Calculations on a RhSi/diamond (110) stack with r2SCAN meta-GGA yield an interfacial energy of 3.41 J m⁻².
With r2SCAN+rVV10 with HSE06 band edges, we obtain for the SiC (110) (zinc blende structure)/Zn (0001) interface an electron injection barrier of 0.58 eV.
Calculations on PbRu on amorphous HfO2 with r2SCAN meta-GGA (remark: a learned potential made the glass; this method failed a lab check: effective work function on HfO₂) yield an effective work function of 4.041 eV.
Calculations on crystalline Hf3TaN4 on amorphous HfO2 with 4.5 O/nm² between them with r2SCAN meta-GGA (remark: a learned potential made the glass; this method failed its lab check) yield an effective work function of 3.916 eV.
Calculations on Mo(110) contact on 4H-SiC(0001) with C replaced by O at the interface (sheet concentration of 1.22×10¹⁴ atoms/cm²) with r2SCAN meta-GGA (remark: an idealized interface; this method failed its lab check on Si and Ge) yield a change in n-type Schottky barrier height (doped − undoped) of -0.12 eV.
With dielectric-dependent PBE0, we obtain for the a-B0.9Y0.1O1.5/InSb interface (remark: a learned potential made the glass; this method failed its lab check) a calculated electronic band gap of the insulating layer of 9.209 eV.
Calculations on the KBr (110) (rock salt type)/Cu (001) interface with r2SCAN+rVV10 (remark: this method failed a lab check: a work of adhesion's change between two substrates) yield a work of separation of 0.50 J m⁻², a W_ad (capped at 2γ_metal) of 0.50 J m⁻² and a Young–Dupré contact angle of 139 °.
With r2SCAN+rVV10, we obtain for Pd7Se4 (100) deposited on BiO2 (100) (remark: this method failed a lab check: work of separation) a work of separation of 1.02 J m⁻².